DFT results

Formula	Functional	Log10 of the holes per cm³	Supersaturation [eV]
4H-SiC with aluminum doping of 10^18.34 cm⁻³ for a growth temperature of 1500 °C and an anion share of 1	r2SCAN	17.71	-1.05